{"formula": "Sc3Rh4Ga", "sg": "R-3m", "xc": "DFT-r2SCAN", "nearest-neighbour Sc–Rh distance [Å]": 2.63, "nearest-neighbour Rh–Ga distance [Å]": 2.70}
{"formula": "Ca2AuP", "sg": "P2_1/m, No. 11", "xc": "DFT-r2SCAN", "nearest-neighbour Au–P distance [Å]": 2.94, "nearest-neighbour Ca–P distance [Å]": 2.98}
{"formula": "YZr2Zn9", "sg": "R-3m, No. 166", "xc": "DFT-r2SCAN", "shortest Zn–Zn distance [Å]": 2.57, "nearest-neighbour Zr–Zn distance [Å]": 2.99, "nearest-neighbour Y–Zn distance [Å]": 3.03}
{"formula": "K2LaYTe4", "sg": "P2/m", "xc": "r²SCAN+rVV10", "nearest-neighbour Y–Te distance [Å]": 3.11, "nearest-neighbour La–Te distance [Å]": 3.21, "nearest-neighbour K–Te distance [Å]": 3.46}
{"formula": "Sc2IrSi3", "sg": "Cm, No. 8", "xc": "DFT-r2SCAN", "nearest-neighbour Ir–Si distance [Å]": 2.35, "nearest-neighbour Sc–Ir distance [Å]": 2.77, "nearest-neighbour Sc–Si distance [Å]": 2.81}
{"formula": "KSn3Br7", "sg": "C2/m, No. 12", "xc": "r²SCAN+rVV10", "nearest-neighbour Sn–Br distance [Å]": 2.94, "nearest-neighbour K–Br distance [Å]": 3.27}
{"formula": "NaCu2U2S6", "sg": "P-1, No. 2", "xc": "DFT-r2SCAN", "nearest-neighbour Cu–S distance [Å]": 2.27, "nearest-neighbour U–S distance [Å]": 2.64, "nearest-neighbour Na–S distance [Å]": 2.78}
{"formula": "C22H18CuEr2N2O18", "sg": "P-1, No. 2", "xc": "r²SCAN+rVV10", "nearest-neighbour H–O distance [Å]": 0.98, "nearest-neighbour H–C distance [Å]": 1.08, "nearest-neighbour C–O distance [Å]": 1.24, "nearest-neighbour N–C distance [Å]": 1.33, "shortest C–C distance [Å]": 1.39, "nearest-neighbour Cu–O distance [Å]": 1.94}
{"formula": "Ba2SrAu6", "sg": "P6/mmm", "xc": "DFT-r2SCAN", "shortest Au–Au distance [Å]": 2.76, "nearest-neighbour Sr–Au distance [Å]": 3.44, "nearest-neighbour Ba–Au distance [Å]": 3.46}
{"formula": "VPd3Pt4", "sg": "I4/mmm, No. 139", "xc": "DFT-r2SCAN", "nearest-neighbour Pd–Pt distance [Å]": 2.70, "nearest-neighbour V–Pt distance [Å]": 2.70, "shortest Pd–Pd distance [Å]": 2.76}
{"formula": "Na3Ce3PaS8", "sg": "R-3m, No. 166", "xc": "r²SCAN+rVV10", "nearest-neighbour Pa–S distance [Å]": 2.74, "nearest-neighbour Ce–S distance [Å]": 2.85, "nearest-neighbour Na–S distance [Å]": 2.94}
{"formula": "K3AgCr2O8", "sg": "P-3m1", "xc": "DFT-r2SCAN", "nearest-neighbour Cr–O distance [Å]": 1.62, "nearest-neighbour Ag–O distance [Å]": 2.37, "nearest-neighbour K–O distance [Å]": 2.59}
{"formula": "Zr2Se3", "sg": "C2/c, No. 15", "xc": "DFT-r2SCAN", "nearest-neighbour Zr–Se distance [Å]": 2.66}
{"formula": "RbNa(SH)2", "sg": "I4/m, No. 87", "xc": "DFT-r2SCAN", "nearest-neighbour H–S distance [Å]": 1.35, "nearest-neighbour Na–S distance [Å]": 2.77, "nearest-neighbour Rb–S distance [Å]": 3.52}
{"formula": "SrPtAuSb2", "sg": "P2_1/m, No. 11", "xc": "DFT-r2SCAN", "nearest-neighbour Pt–Sb distance [Å]": 2.63, "nearest-neighbour Au–Sb distance [Å]": 2.83, "nearest-neighbour Sr–Au distance [Å]": 3.34}
{"formula": "La3Mg3Ir2Pt", "sg": "P-62m, No. 189", "xc": "DFT-r2SCAN", "nearest-neighbour Mg–Pt distance [Å]": 2.73, "nearest-neighbour Mg–Ir distance [Å]": 2.95, "nearest-neighbour La–Ir distance [Å]": 3.06}
{"formula": "NiSn3(PO4)4", "sg": "Pm, No. 6", "xc": "r²SCAN+U", "nearest-neighbour P–O distance [Å]": 1.49, "nearest-neighbour Ni–O distance [Å]": 1.99, "nearest-neighbour Sn–O distance [Å]": 2.00}
{"formula": "Y4Rh2IrCu", "sg": "P4/mmm, No. 123", "xc": "DFT-r2SCAN", "nearest-neighbour Y–Ir distance [Å]": 2.96, "nearest-neighbour Y–Rh distance [Å]": 2.96, "nearest-neighbour Y–Cu distance [Å]": 2.98}
{"formula": "Zr4CoNiSb2", "sg": "Pm, No. 6", "xc": "DFT-r2SCAN", "nearest-neighbour Ni–Sb distance [Å]": 2.59, "nearest-neighbour Zr–Co distance [Å]": 2.62, "nearest-neighbour Co–Sb distance [Å]": 2.64, "nearest-neighbour Zr–Ni distance [Å]": 2.71}
{"formula": "AuSbO3", "sg": "C2/m, No. 12", "xc": "DFT-r2SCAN", "nearest-neighbour Sb–O distance [Å]": 1.96, "nearest-neighbour Au–O distance [Å]": 2.05}
{"formula": "Ca2Ag2F7", "sg": "C2/m, No. 12", "xc": "DFT-r2SCAN", "nearest-neighbour Ag–F distance [Å]": 2.06, "nearest-neighbour Ca–F distance [Å]": 2.22}
{"formula": "Pt3Cu4", "sg": "R3, No. 146", "xc": "DFT-r2SCAN", "shortest Cu–Cu distance [Å]": 2.61, "nearest-neighbour Pt–Cu distance [Å]": 2.61}
{"formula": "Ta7Mn6", "sg": "R-3m, No. 166", "xc": "DFT-r2SCAN", "shortest Mn–Mn distance [Å]": 2.44, "shortest Ta–Ta distance [Å]": 2.58, "nearest-neighbour Ta–Mn distance [Å]": 2.60}
{"formula": "MoFe2Ni", "sg": "P4/mmm, No. 123", "xc": "DFT-r2SCAN", "shortest Fe–Fe distance [Å]": 2.54, "nearest-neighbour Mo–Ni distance [Å]": 2.54}